Calculated properties

| crystal | system | functional | remark | result |
|---|---|---|---|---|
| V_O defect in amorphous In-Zn oxide, In/Zn = 1/1 | site average | HISS | a learned potential made the glass; not checked against measurements | lowest single-hop migration barrier of the vacancy in charge state +2 0.60 eV |
| single H substituting for one O in amorphous In–Zn oxide of composition In:Zn = 1:5 | site average | DFT-r2SCAN | a learned potential made the glass; not checked against measurements | lowest elementary-step migration energy of metal-bound H to another metal, charge +1 1.22 eV |
| two H trapped at one O vacancy in amorphous In–Ga–Zn–O with an In:Ga:Zn cation ratio of 1:3:6 | site average | DFT-HSE06 | a learned potential made the glass; not checked against measurements; a larger cell would probably lower r2SCAN's barrier at some sites | lowest single-step E_a (2 M–H → H2, q = 0) 1.35 eV |
| V_O containing one H in amorphous In_10Ga_1Zn_1O_x | site average | HISS | a learned potential made the glass; not checked against measurements; in r2SCAN it would probably ionise first at some sites | easiest single-hop barrier for conversion of metal-bound hydrogen to hydroxyl, charge state +1 1.33 eV; lowest elementary-step migration energy of metal-bound H to another metal, charge +1 1.73 eV |